With r2SCAN, we obtain for tetragonal BiAlO3 (#99) a mh* (ab plane) of 0.42 m_0 and a hole eff. mass (c direction) of 2.4 m_0.

Calculations on rhombohedral K2YNb6Cl18 (#148) with r2SCAN yield a mh* (ab plane) of 28 m_0.

With r2SCAN, we obtain for monoclinic BaIr4S8 (#12) a valence-band hole effective mass at an angle of 7° to c of 2.0 m_0, a mh* along b of 3.5 m_0 and an effective mass of holes at 7° to the bc-plane normal of 4.7 m_0.

Calculations on triclinic Ca3Fe4Mo6O24 (#2) with r2SCAN+U yield a hole mass along an axis tilted 7° from [111] of 2.9 m_0, a hole mass along an axis tilted 17° from [10−1] of 6.4 m_0 and an effective mass of holes at 16° to the b-axis of 13 m_0.

With r2SCAN+rVV10, we obtain for tetragonal Ba8AuBi5 (#82) a mh* (ab plane) of 0.89 m_0 and a hole eff. mass (c direction) of 1.7 m_0.

With r2SCAN, we obtain for orthorhombic Tl2ScIO8 (#65) a mh* along a of 0.43 m_0 and a hole eff. mass (c direction) of 1.6 m_0.

With r2SCAN+rVV10, we obtain for Pb4O2SCl2 (C2/m) a valence-band hole effective mass at an angle of 5° to c of 0.54 m_0, a mh* along b of 0.58 m_0 and an effective mass of holes at 5° to the bc-plane normal of 6.2 m_0.

With r2SCAN+rVV10, we obtain for monoclinic C10H16ClCuN4S2 (#15) a valence-band hole effective mass at an angle of 6° to c of 17 m_0 and a mh* along b of 32 m_0.

Calculations on monoclinic Ac(SO4)F (#12) with r2SCAN yield a hole mass 7° off the ab-plane normal of 4.1 m_0, a hole effective mass mh* at 7° from [100] of 17 m_0 and a mh* along b of 36 m_0.

Calculations on trigonal AgMnPuO6 (#163) with r2SCAN yield a mh* (ab plane) of 2.0 m_0 and a hole eff. mass (c direction) of 0.96 m_0.

With r2SCAN, we obtain for orthorhombic GaF3 (gallium(III) fluoride) (#63) a hole eff. mass (c direction) of 7.1 m_0, a mh* along b of 9.8 m_0 and a mh* along a of 30 m_0.

With r2SCAN+rVV10, we obtain for trigonal CsNaPH (#156) a mh* (ab plane) of 1.7 m_0 and a hole eff. mass (c direction) of 5.9 m_0.